Computed values

1. an SnS-type monolayer of PbSnSSe (Sn and S above, Pb and Se below), uniform polarization reversal at fixed lattice, s is the path length over all atoms: r2SCAN+rVV10 (remark: not checked against measurements) metal-atom polar displacement along the armchair axis (s = 0.85 Å) -0.22 Å, metal-atom polar displacement along the armchair axis (s = 0.94 Å) -0.28 Å, metal-atom polar displacement along the armchair axis (s = 1.04 Å) -0.32 Å